{"compound": "GaTi4N3", "space_group": "P63/mmc", "system": "(10-10) surface", "method": "GGA-PBEsol", "vacuum work function [eV]": 3.46}
{"compound": "ScPt6Sb", "space_group": "P4/mmm", "system": "(112) surface", "method": "r²SCAN+rVV10", "vacuum work function [eV]": 5.04}
{"compound": "tetragonal Mg4CuIn3", "space_group": "#123", "system": "(103) surface", "method": "r²SCAN", "vacuum work function [eV]": 3.86}
{"compound": "tetragonal Y4Co3Ga16", "space_group": "#123", "system": "(111) surface, non-spin-polarized", "method": "r²SCAN", "vacuum work function [eV]": 3.77}
{"compound": "rhombohedral SrSc2O", "space_group": "#166", "system": "(10-14) surface", "method": "r²SCAN", "vacuum work function [eV]": 2.72}
{"compound": "monoclinic Zr2CuSi2", "space_group": "#12", "system": "(31-1) surface", "method": "r²SCAN", "vacuum work function [eV]": 4.13}
{"compound": "L12 Ni3Pt", "system": "(221) surface", "method": "r²SCAN", "vacuum work function [eV]": 4.67}
{"compound": "HfZrOs2", "space_group": "Fm-3m", "system": "(331) surface", "method": "r²SCAN+rVV10", "vacuum work function [eV]": 4.02}
{"compound": "tetragonal Zr3Ge", "space_group": "#86", "system": "(001) surface", "method": "r²SCAN+rVV10", "vacuum work function [eV]": 3.88}
{"compound": "tetragonal Mg36MnIr17", "space_group": "#123", "system": "(110) surface", "method": "r²SCAN", "vacuum work function [eV]": 4.16}
{"compound": "orthorhombic Nd2Nb3Si4", "space_group": "#62", "system": "(011) surface", "method": "r²SCAN", "vacuum work function [eV]": 3.28}
{"compound": "Ti4GeN3", "space_group": "P63/mmc", "system": "(10-10) surface", "method": "r²SCAN", "vacuum work function [eV]": 3.12}
{"compound": "monoclinic SrPt2As2", "space_group": "#14", "system": "(30-2) surface", "method": "r²SCAN", "vacuum work function [eV]": 3.85}
{"compound": "orthorhombic V2Fe3Pt3", "space_group": "#47", "system": "(111) surface", "method": "r²SCAN", "vacuum work function [eV]": 4.44}
{"compound": "BaMg5Ga2", "space_group": "Immm", "system": "(010) surface", "method": "r²SCAN", "vacuum work function [eV]": 3.20}
{"compound": "orthorhombic Sc2ZrCo", "space_group": "#63", "system": "(011) surface, non-spin-polarized", "method": "r²SCAN", "vacuum work function [eV]": 3.31}
{"compound": "YCoNi", "space_group": "Imma", "system": "(013) surface", "method": "r²SCAN", "vacuum work function [eV]": 3.51}
{"compound": "hexagonal Ti2Sn", "space_group": "#194", "system": "(10-12) surface", "method": "r²SCAN", "vacuum work function [eV]": 4.08}
{"compound": "hexagonal HoOs2", "space_group": "#194", "system": "(10-11) surface", "method": "r²SCAN", "vacuum work function [eV]": 3.36}
{"compound": "trigonal Ta4W2Mo3", "space_group": "#164", "system": "(01-12) surface", "method": "r²SCAN", "vacuum work function [eV]": 4.43}
{"compound": "rhombohedral Ta8Rh", "space_group": "#148", "system": "(0001) surface", "method": "r²SCAN", "vacuum work function [eV]": 3.77}
{"compound": "BaIrIn2", "space_group": "Cmcm", "system": "(112) surface", "method": "r²SCAN", "vacuum work function [eV]": 3.24}
{"compound": "rhombohedral PbSn2As2", "space_group": "#166", "system": "(01-18) surface", "method": "r²SCAN+rVV10", "vacuum work function [eV]": 4.01}
{"compound": "orthorhombic ScNiZn", "space_group": "#62", "system": "(210) surface, non-spin-polarized", "method": "r²SCAN+rVV10", "vacuum work function [eV]": 4.03}